BN (F-43m, #216), (Si_B + C_B) complex | r2SCAN | (2+/0) defect level above the top of the valence band: 3.16 eV